First-principles data

MoAl5 in P6_322
functional: HSE12s
density of electronic states g(E) within roughly 0.4 eV on either side of the Fermi level: 0.161 states/eV per atom

SrAg5 in F-43m, neutral O interstitial (O_i), 24-atom cell
functional: HSE12
density of electronic states g(E) within roughly 0.4 eV on either side of the Fermi level: 0.250 states/eV per atom

Pt4S2Se3Te3 in P1, neutral S self-interstitial (S_i), 24-atom cell
functional: HSE06+D3(BJ)
density of electronic states g(E) within roughly 0.4 eV on either side of the Fermi level: 0.187 states/eV per atom

Ti2Ta2Ru3Cu in R3m
functional: HISS
density of electronic states g(E) within roughly 0.4 eV on either side of the Fermi level: 0.292 states/eV per atom

WMo5N3 in P3m1
functional: DFT-HSE06
density of electronic states g(E) within roughly 0.4 eV on either side of the Fermi level: 0.412 states/eV per atom

sodium hexafluoroiridate(IV) in P-31m, neutral Na vacancy defect (VNa), 27-atom cell
functional: DFT-PBEsol
density of electronic states g(E) within roughly 0.4 eV on either side of the Fermi level: 0.538 states/eV per atom
spin polarisation near the Fermi level: -73.60 %
net μ_spin per cell: 4 μB
maximum site-projected spin moment: 0.699 μB

Ni3Cu3Al2 in R3m, Pt substituting for Cu (PtCu) (next to 4 Al, 1 Cu and 3 Ni), 1 in 12
functional: DFT-HSE06
density of electronic states g(E) within roughly 0.4 eV on either side of the Fermi level: 0.357 states/eV per atom

TiPdTe4 in P-3m1, neutral Te-on-Pd antisite (TePd), 24-atom cell
functional: DFT-HSE06
density of electronic states g(E) within roughly 0.4 eV on either side of the Fermi level: 0.364 states/eV per atom

TaNbAsP in P1
functional: optB88-vdW
density of electronic states g(E) within roughly 0.4 eV on either side of the Fermi level: 0.242 states/eV per atom

Ba2Ag4SnGe3 in Amm2
functional: DFT-PBEsol
density of electronic states g(E) within roughly 0.4 eV on either side of the Fermi level: 0.372 states/eV per atom
Voigt–Reuss–Hill shear modulus: 33.34 GPa
Young's modulus (Voigt–Reuss–Hill average): 85.57 GPa
max. Γ phonon freq. (computed cell): 209.1 cm⁻¹
energy of mixing ΔE_mix (reference states: BaAg2Sn2 and BaAg2Ge2, both in space group I4/mmm): -0.951 meV atom⁻¹
Hill-averaged Poisson ratio: 0.283

Ga2Al6N7P in P3m1
functional: HISS
density of electronic states g(E) within roughly 0.4 eV on either side of the Fermi level: 0.033 states/eV per atom

Ta2NbAl9 in I4/mmm
functional: OFR2
density of electronic states g(E) within roughly 0.4 eV on either side of the Fermi level: 0.174 states/eV per atom

LaPtAs in P6_3/mmc
functional: HSEsol
density of electronic states g(E) within roughly 0.4 eV on either side of the Fermi level: 0.233 states/eV per atom

Nb3Ni in Pm-3n
functional: DFT (LDA)
density of electronic states g(E) within roughly 0.4 eV on either side of the Fermi level: 1.151 states/eV per atom

ScTiCo4Ga6 in Amm2
functional: SCAN+rVV10
remark: doubtful: the average over energy may be far from the value at the Fermi level itself, and can even change the other way
density of electronic states g(E) within roughly 0.4 eV on either side of the Fermi level: 0.562 states/eV per atom

ZrAuGe2 in P4/nmm, Si substituting for Ge (SiGe) (next to 4 Ge and 4 Zr), 1 in 16
functional: TM
density of electronic states g(E) within roughly 0.4 eV on either side of the Fermi level: 0.444 states/eV per atom

Ca2Mg3Ir in P6_3/mmc, La substituting for Ca (LaCa), 1 in 12
functional: vdW-DF
density of electronic states g(E) within roughly 0.4 eV on either side of the Fermi level: 0.599 states/eV per atom

TaW3S3Se5 in P1
functional: HSE06+D3(BJ)
density of electronic states g(E) within roughly 0.4 eV on either side of the Fermi level: 0.227 states/eV per atom

Cu4In3Sn3BiSb in Pm
functional: HSEsol
density of electronic states g(E) within roughly 0.4 eV on either side of the Fermi level: 0.315 states/eV per atom

Ti8C5 in R-3m, Sn substituting for Ti (SnTi) (3-fold site), 1 in 16
functional: DFT-r2SCAN
density of electronic states g(E) within roughly 0.4 eV on either side of the Fermi level: 0.448 states/eV per atom

Ti2CoCu3Al2 in Pm, Ga substituting for Al (GaAl) (5-fold site), 1 in 8
functional: r2SCAN+rVV10+SOC
density of electronic states g(E) within roughly 0.4 eV on either side of the Fermi level: 0.636 states/eV per atom

Ti2TaCo in P4/mmm
functional: DFT-r2SCAN
density of electronic states g(E) within roughly 0.4 eV on either side of the Fermi level: 0.952 states/eV per atom

ErIr2Si2 in I4/mmm, neutral Er vacancy defect (VEr), 25-atom cell
functional: DFT-r2SCAN
remark: doubtful
density of electronic states g(E) within roughly 0.4 eV on either side of the Fermi level: 0.669 states/eV per atom

Ca2Pt4NiGe3 in P-4m2, neutral Ca vacancy defect (VCa), 30-atom cell
functional: DFT-PBEsol
density of electronic states g(E) within roughly 0.4 eV on either side of the Fermi level: 0.609 states/eV per atom